Calculated properties

compound; space group; method; atomic volume [A^3/atom]
Ta18CdGe11; C2, no. 5; r2SCAN; 16.6